Calculated properties

1. ordered AgAl₀.₅Ga₀.₅O₂ (No. 12): MACE-MPA-0 (machine-learned potential) cell volume per atom 12.0 Å^3/atom
2. Nb₆MoPd (No. 65), pressurized to 6 GPa: r2SCAN-L electronic density of states near the Fermi level (within about 0.2 eV) 0.779 states/eV per atom
3. arsenic monosulfide (No. 216): SCAN+rVV10 electronic density of states near the Fermi level (within about 0.2 eV) 0.596 states/eV per atom, mean carrier speed at the Fermi energy 7.343 10⁵ m/s, ΔE (vs. C2/c phase) 705.7 meV per atom
4. Hg₆SSe₂Te₃ (No. 25): r2SCAN cell volume per atom 31.8 Å^3/atom
5. SnZnSSe (No. 156), +1% isotropic strain within the (0001) plane: r2SCAN+rVV10 hole effective mass (harmonic mean over directions) 0.405 mₑ, elastic strain energy 1.728 meV per atom, mean in-plane normal stress in the tension-positive convention 1.109 GPa
6. SnSb₂O₆ (No. 162): MACE-MPA-0 (machine-learned potential) single-crystal elastic constant C44 24.85 GPa, Poisson's ratio (Voigt–Reuss–Hill average) 0.329, aggregate compressional wave velocity VP 4.996 km/s, isotropic aggregate VS 2.522 km/s, ΘD (elastic) 342.5 K
7. YSCl (No. 59): rev-vdW-DF2 (remark: doubtful: the result may have an error that comes from the set-up or the analysis) hole effective mass (harmonic mean over directions) 0.647 mₑ
8. CsRb2Ag3As2 (R-3m): HSE06 formation energy -0.42 eV/atom
9. Pt₅PdCo₆ (No. 71), +0.8% isotropic strain within the (001) plane: EAM (force field) mean in-plane normal stress in the tension-positive convention 1.605 GPa
10. GaAl₂Sb₃ (No. 186): r2SCAN+D4 cell volume per atom 29.0 Å^3/atom
11. Nb₂ZrTaW₄Si₄ (No. 38): optB86b-vdW (remark: doubtful: it includes the strain energy of another functional's geometry) formation energy -0.35 eV/atom
12. 1T-TaTe2 (P-3m1): LDA electronic density of states near the Fermi level (within about 0.2 eV) 0.576 states/eV per atom, mean carrier speed at the Fermi energy 5.401 10⁵ m/s